Simulation summary

Calculations on a Zn dopant on a Pt site in L12 Pt3Ag (space group Pm-3m) (1/24 substitution) with HSEsol yield a density of states within about 0.4 eV of the Fermi level of 0.544 states/eV per atom.

Calculations on a Na dopant on a Ta site in 1T-tantalum disulfide (11.1% Na doping) with rVV10 yield a density of states within about 0.4 eV of the Fermi level of 0.380 states/eV per atom.

With rMS-RPBEl, we obtain for a neutral missing Cu atom (14-fold site) in yttrium copper germanide (YCu6Ge2) (space group P4/mmm) (36-site supercell) a density of states within about 0.4 eV of the Fermi level of 0.333 states/eV per atom.

With r2SCAN-L, we obtain for platinum nickel silicide (Pt2Ni3Si2) (space group C2/m) a density of states within about 0.4 eV of the Fermi level of 0.552 states/eV per atom.

With DFT (PBEsol), we obtain for a neutral Ti-on-Ni antisite defect in titanium nickel carbide (TiNiC) (space group P-62m) (27-site supercell) (remark: doubtful: the average over energy may be far from the value at the Fermi level itself, and can even change the other way) a density of states within about 0.4 eV of the Fermi level of 0.518 states/eV per atom.

With r2SCAN meta-GGA, we obtain for palladium platinum silicide (Pd5Pt3Si) (space group Imm2) a density of states within about 0.4 eV of the Fermi level of 0.943 states/eV per atom.

With r2SCAN meta-GGA, we obtain for Hg substituting for In (site 3 of 3) in Ba2AuIn4Ge3 (space group P-4m2) (12.5% Hg) a density of states within about 0.4 eV of the Fermi level of 0.369 states/eV per atom.

With rev-vdW-DF2, we obtain for 3R-niobium disulfide (space group R3m) a density of states within about 0.4 eV of the Fermi level of 0.723 states/eV per atom.

With rev-vdW-DF2, we obtain for SrAuZn2Sn (space group I4mm) a density of states within about 0.4 eV of the Fermi level of 0.378 states/eV per atom.

With rev-vdW-DF2, we obtain for neutral C in an interstitial position in hafnium nickel silicide (HfNi2Si3) (space group C2/m) (48-site supercell) a density of states within about 0.4 eV of the Fermi level of 0.338 states/eV per atom.

Calculations on a Nb dopant on a Zr site (site 3 of 3) in zirconium titanium nitride (Zr5Ti3N8) (space group P4/mmm) (5% Nb doping) with DFT-LDA yield a density of states within about 0.4 eV of the Fermi level of 0.389 states/eV per atom.

Calculations on a neutral Ga interstitial in Co2GaGe2 (space group P-3m1) (30-atom cell) with r2SCAN meta-GGA yield a density of states within about 0.4 eV of the Fermi level of 0.351 states/eV per atom.

Calculations on P substituting for N in NbCrN (space group P4/nmm) (1 in 8) with DFT (PBEsol) yield a density of states within about 0.4 eV of the Fermi level of 0.423 states/eV per atom.

With r2SCAN meta-GGA, we obtain for Sn substituting for Al (next to 12 Ag) in Ag7Al3 (space group P-1) (1 in 9) (remark: doubtful) a density of states within about 0.4 eV of the Fermi level of 0.253 states/eV per atom.

Calculations on zirconium gallium oxide (Zr3GaO) (space group Cmcm) with DFT (PBEsol) yield a density of states within about 0.4 eV of the Fermi level of 0.564 states/eV per atom.

With HSE06 hybrid DFT, we obtain for a neutral Ti interstitial in titanium nitride (Ti4N3) (space group Cmmm) (28-site supercell) a density of states within about 0.4 eV of the Fermi level of 0.367 states/eV per atom.

Calculations on the Ca-Pd-Ga compound CaPd4Ga6 (space group P-6m2) with HSE03 yield a density of states within about 0.4 eV of the Fermi level of 0.311 states/eV per atom.

Calculations on strontium palladium nickel arsenide (Sr2PdNiAs4) (space group Pm) with vdW-DF3-opt2 yield a density of states within about 0.4 eV of the Fermi level of 0.388 states/eV per atom.

With r2SCAN meta-GGA, we obtain for a Zn dopant on a Ni site in Ti-Ni-Ag compound TiNiAg (space group I4mm) (1/9 substitution) a density of states within about 0.4 eV of the Fermi level of 0.494 states/eV per atom.

Calculations on a Hf dopant on a vanadium site in V-Zn compound VZn7 (space group Fm-3m) (1/4 substitution) with r2SCAN meta-GGA yield a density of states within about 0.4 eV of the Fermi level of 0.394 states/eV per atom.

Calculations on a neutral missing Pd atom (site 1 of 5) in Pd-Ni-Sn compound Pd12NiSn3 (space group P4/mmm) (32-site supercell) with DFT (PBEsol) yield a density of states within about 0.4 eV of the Fermi level of 0.802 states/eV per atom, a spin polarisation near the Fermi level of -9.82 %, a net spin moment of the cell of 1.079 μB and a largest spin moment on one atom of 0.357 μB.

With rVV10, we obtain for a Te dopant on a S site (site 1 of 2) in Hf2TaS4Se2 (space group P-3m1) (6.25% Te doping) (remark: doubtful: the k-mesh, or the interpolation on it, may be too coarse) a density of states within about 0.4 eV of the Fermi level of 0.284 states/eV per atom.

Calculations on scandium tantalum niobium carbide (Sc3TaNb2C6) (space group C2/m) with DFT (PBEsol) yield a density of states within about 0.4 eV of the Fermi level of 0.170 states/eV per atom.

With optB86b-vdW, we obtain for Ti5Mo3Al4N4 (space group P3m1) a density of states within about 0.4 eV of the Fermi level of 0.553 states/eV per atom.

Calculations on Ga8As3Sb5 (space group P1) with DFT-LDA yield a density of states within about 0.4 eV of the Fermi level of 0.055 states/eV per atom.

Calculations on a S dopant on a Se site (next to 4 Ag and 2 Bi) in silver bismuth selenide (Ag3BiSe4) (space group C2/m) (1/16 substitution) with vdW-DF-cx yield a density of states within about 0.4 eV of the Fermi level of 0.404 states/eV per atom.

With r2SCAN meta-GGA, we obtain for Mg2Ga (space group P31c) a density of states within about 0.4 eV of the Fermi level of 0.307 states/eV per atom.

With r2SCAN meta-GGA, we obtain for a neutral missing Yb atom in ytterbium copper antimonide (YbCuSb) (space group P63/mmc) (24-site supercell) (remark: doubtful) a density of states within about 0.4 eV of the Fermi level of 4.687 states/eV per atom.

With HSE06 hybrid DFT, we obtain for the Pd-Pt-Cu-Al compound PdPtCuAl (space group Fmmm) a density of states within about 0.4 eV of the Fermi level of 0.198 states/eV per atom, a shear modulus (Hill average) of 66.52 GPa, a Young's modulus (Hill average) of 178.1 GPa, a highest zone-centre vibration of the computed cell of 335.5 cm⁻¹, an energy of mixing from Pt2CuAl and Pd2CuAl in the Pmmm structure of -13.09 meV/atom and a Poisson's ratio (Hill average) of 0.339.

Calculations on a neutral missing P atom in Ga4PAsSb2 (space group R3m) (32-site supercell) with r2SCAN meta-GGA (remark: doubtful: a label or description may not fit the structure that was computed) yield a density of states within about 0.4 eV of the Fermi level of 0.204 states/eV per atom.

Calculations on the Mo-Ru-Al compound MoRu4Al3 (space group I4/mmm) with v2-sregTM yield a density of states within about 0.4 eV of the Fermi level of 0.460 states/eV per atom.

Calculations on an O dopant on a S site (6-fold site) in V3S4 (trivanadium tetrasulfide) (space group P63/m) (1/16 substitution) with N12 yield a density of states within about 0.4 eV of the Fermi level of 0.633 states/eV per atom.